Crystal & Case & Method & Electron affinity [eV] \\
\hline
TlHgCl & (100) film, ~9 Å thick, indexed on the ordered crystal's axes, outermost Cl replaced by Br & SCAN+rVV10 & 4.01 \\